DFT results

Calculations on a neutral O atom on As's site in bare (111)B face of GaAs reconstructed with 2×2 periodicity (1.66 nm² simulation cell) with HSE06-D3(BJ)//r²SCAN+rVV10 (remark: r2SCAN+rVV10 missed its lab check; includes a rearrangement of the surface; the dopant has lost some of that site's bonds) yield a segregation energy E(adatom) − E(L5) of -0.24 eV and an adatom-bearing-site surface segregation energy relative to the fifth atomic layer (negative if favorable) of -0.59 eV.